1. ScHf2ZrN [Cmcm]: PET-OMat-S (machine-learned potential) Hill shear modulus 62.02 GPa, polycrystalline Young's modulus (Hill) 156.3 GPa, highest Gamma-point phonon wavenumber of the calculated cell 559.4 1/cm, enthalpy of mixing ΔH_mix from the Cmcm end members ScZr3N and ScHf3N -10.84 meV atom⁻¹, Poisson's ratio ν_H in the Hill approximation 0.260, polycrystalline P-wave velocity 4.615 km/s
2. Ge7Sn3 [Imm2]: GFN1-xTB (tight binding) Hill shear modulus 29.44 GPa, polycrystalline Young's modulus (Hill) 76.88 GPa, highest Gamma-point phonon wavenumber of the calculated cell 256.7 1/cm, Poisson's ratio ν_H in the Hill approximation 0.306, empirically predicted hardness H_V 4.445 GPa, polycrystalline P-wave velocity 4.396 km/s